First-principles data

In8 S1 Se6 Te1 [#160], biaxial ε_∥ = -1%, (0001) plane | r2SCAN+D3(BJ) | reciprocal of the direction-averaged inverse hole effective mass 0.236 m0
Al2 Ga1 In1 O6 [#8], biaxial ε_∥ = +1%, (001) plane | DFT-LDA | reciprocal of the direction-averaged inverse hole effective mass 0.961 m0 | elastic strain energy 0.772 meV per atom | direction-averaged in-plane stress σ_ip (positive for tension) 1.455 GPa
wurtzite GaN [P63mc], +1.5% biaxial strain in the (0001) plane | r2SCAN+D3(BJ)-ATM | reciprocal of the direction-averaged inverse hole effective mass 0.400 m0 | elastic strain energy 7.000 meV per atom | direction-averaged in-plane stress σ_ip (positive for tension) 6.455 GPa; vs observed: unstrained GaN (wurtzite, P63mc): hole mass = 0.8 m_e (approximate)
Cs4 Hg1 P2 [#166] | DFT (PBEsol) | reciprocal of the direction-averaged inverse hole effective mass 1.060 m0 | modulus of rigidity (Hill average) 6.43 GPa | modulus of elasticity (Hill average) 16.79 GPa | elastic modulus C11 24.23 GPa | elastic modulus C12 10.14 GPa
MgCdTe2 [P3m1], +1.5% biaxial strain in the (0001) plane, other dimensions held | PBE+SOC | reciprocal of the direction-averaged inverse hole effective mass 0.233 m0
Cd3 Se4 Zn1 [#8], biaxial ε_∥ = -1%, (010) plane | GLLB-SC | reciprocal of the direction-averaged inverse hole effective mass 0.280 m0
Ruddlesden-Popper Sr2SnO4 [#139], biaxial ε_∥ = -2%, (100) plane | PBE+D3 | reciprocal of the direction-averaged inverse hole effective mass 1.323 m0
Mo1 O6 Te1 Zn1, free-standing 2D crystal | DFT (PBEsol) (remark: doubtful) | reciprocal of the direction-averaged inverse hole effective mass 3.917 m0
Cu2 Ga1 In1 S4 [#82] | PBE+D3(BJ) | reciprocal of the direction-averaged inverse hole effective mass 0.252 m0
Ga2PAs [Pmn21], +2% biaxial strain in the (001) plane, other dimensions held | r2SCAN meta-GGA | reciprocal of the direction-averaged inverse hole effective mass 0.174 m0 | elastic strain energy 9.402 meV per atom | direction-averaged in-plane stress σ_ip (positive for tension) 3.360 GPa
Ga4TeSe2S [P3m1], P3m1 order with 12% unlike pairs | PBE+D3(BJ) | reciprocal of the direction-averaged inverse hole effective mass 0.293 m0 | total energy minus that of the P3m1 configuration in which 25% of pairs are unlike 0.351 meV per atom
Ge2 N2 O1 [#44] | r2SCAN meta-GGA | reciprocal of the direction-averaged inverse hole effective mass 1.369 m0
Ge5 Si11 [#6], biaxial ε_∥ = -1%, (001) plane | r2SCAN meta-GGA | reciprocal of the direction-averaged inverse hole effective mass 0.181 m0 | elastic strain energy 2.943 meV per atom | direction-averaged in-plane stress σ_ip (positive for tension) -2.243 GPa
PbHgS2 [P3m1] | DFT-LDA | reciprocal of the direction-averaged inverse hole effective mass 0.602 m0
Ge1 N4 Pb1 Si1 [#6] | GLLB-SC (remark: doubtful) | reciprocal of the direction-averaged inverse hole effective mass 1.609 m0
CaAl2ZrO6 [R32] | DFT (PBE) | reciprocal of the direction-averaged inverse hole effective mass 0.992 m0
Ca1 O6 Pb1 Ti2 [#25] | DFT (PBEsol) (remark: doubtful) | reciprocal of the direction-averaged inverse hole effective mass 1.384 m0
F3 La2 Lu2 N3 [#6] | DFT (PBEsol) | reciprocal of the direction-averaged inverse hole effective mass 1.142 m0
Ba1 O6 Sr1 Ti2 [#38], biaxially strained by +1% in the (010) plane, cell otherwise fixed | rev-vdW-DF2 | reciprocal of the direction-averaged inverse hole effective mass 1.164 m0
anatase (TiO2), biaxial ε_∥ = -0.8%, (100) plane | GFN1-xTB (tight binding) (remark: doubtful) | reciprocal of the direction-averaged inverse hole effective mass 1.153 m0; vs observed: unstrained TiO2 (anatase, I41/amd): hole mass = 0.8 m_e (298 K)
Li2 Nb1 O6 Ta1 [#146] | DFT-LDA (remark: doubtful) | reciprocal of the direction-averaged inverse hole effective mass 3.056 m0
Al1 Br4 Cu1 [#12] | PBE+D3(BJ) (remark: doubtful) | reciprocal of the direction-averaged inverse hole effective mass 2.104 m0
Cd1 Cu2 Se4 Si1 [#82], biaxial ε_∥ = +1.2%, (001) plane | RPBE | reciprocal of the direction-averaged inverse hole effective mass 0.260 m0
MgZnAl4O8 [Cm] | r2SCAN meta-GGA | reciprocal of the direction-averaged inverse hole effective mass 3.441 m0